Calculated properties

orthorhombic Ti2VC3 (space group Immm, no. 71), (001)-oriented surface, 13.5 Å film by r2SCAN -> density of states within about 0.2 eV of the Fermi level 0.329 states/eV per atom